CaF2-type uranium dinitride / the relaxation of a second structure type (r2SCAN) / calculated Kohn–Sham gap change on transformation to the rutile phase -0.21 eV / volume change on transformation to the rutile structure 16.4 %
PdGa$_{2}$ in Fm$\bar{3}$m / the relaxation of a second structure type (r2SCAN) / calculated Kohn–Sham gap change on transformation to the rutile phase 0.00 eV / volume change on transformation to the rutile structure 16.5 %
RaF2 in Fm-3m / the relaxation of a second structure type (r2SCAN) / calculated Kohn–Sham gap change on transformation to the rutile phase -0.73 eV / volume change on transformation to the rutile structure 20.2 %
PbF2 in Fm-3m / the relaxation of a second structure type (r2SCAN) / calculated Kohn–Sham gap change on transformation to the rutile phase -0.89 eV / volume change on transformation to the rutile structure 18.1 %